First-principles data

crystal & space group & functional & formation energy from the elements [eV per atom] \\
\hline
Li$_2$PRbS$_4$ & I-42m & SOGGA & -0.95 \\
P$_4$Ti & C2/m & PBEsol & -0.47 \\
Hg$_4$S$_3$Se & P3m1 & PET-MAD-S 1.6 (machine-learned potential) & -0.23 \\
Cd$_4$STe$_3$ & C2/m & r2SCAN & -0.46 \\